Calculated properties

* the reaction CH3OH* → CH3* + OH* on Al-terminated Ni2Al3(10-11): rev-vdW-DF2 (remark: not checked against measurements) reaction energy (each species adsorbed separately) -2.25 eV
* hexagonal La2O3 in P-3m1, Sn on La's site, net spin 0 μB at charge +1 and 1 μB at charge 0, in a metastable form at charge +1: DD-r²SCAN (remark: one charge is never the lowest (negative U); such barriers missed their lab check, and real ones can be far lower) Marcus capture barrier (electron capture at charge +1) 0.30 eV
* thermal ALD of PtSi on Si-terminated PtSi(011) (axes b < a < c) from Pt(CH3)2(CO)2, then SiH3N(CH3)2, doses: 10 Pa for 2 s then 100 Pa for 10 s, with 5 s purges: a mean-field microkinetic model on r²SCAN+rVV10//rev-vdW-DF2 (worse than guessing on published processes) (remark: this model missed its lab check; growth from the precursor alone may be false; the model has no sink for the precursor's carbon, so any that stays limits growth; saturation is unsure, as dense layers rebuild the surface; no growth of PtSi; that may be false, as this functional puts deposition too far uphill) net Pt growth per cycle (100 °C) 0.00 atoms/nm², net Si growth per cycle (100 °C) 0.00 atoms/nm²
* reaction Ni(CH2CHCH2)(Cp)* + H* → Ni(CH2CHCH2)* + CpH* on Ni/Si-terminated NiSi(111) precovered with 2.6 H per nm², periodic surface cell of 1.16 square nanometres: r²SCAN+rVV10//rev-vdW-DF2 (remark: the same calculation in rev-vdW-DF2 missed its lab check on clean surfaces' barriers; the layer rearranges into a higher form than its reference, and a lower one may exist; DFT didn't follow the whole path) activation barrier from the separately adsorbed reactants 0.98 eV